First-principles data

Q: What does derived from a search for surface states (r2SCAN) give for GaBe2PN4 (space group I-42m)?
A: The fraction of the bulk semilocal band gap retained at the surface is 55 %.

Q: What does derived from a search for surface states (r2SCAN) give for InMg4AsTe4 (space group Cmc2_1) (remark: may differ on a face or cut of like energy)?
A: The fraction of the bulk semilocal band gap retained at the surface is 100 %.

Task: estimate the derived from a search for surface states (r2SCAN+rVV10) result for Be4Mg3Te7 (space group P2_1) (remark: may differ on a face or cut of like energy).
Answer: fraction of the bulk semilocal band gap retained at the surface 95 %

Task: estimate the derived from a search for surface states (r2SCAN+rVV10) result for AgBe2AlTe4 (space group Pmn21).
Answer: fraction of the bulk semilocal band gap retained at the surface 100 %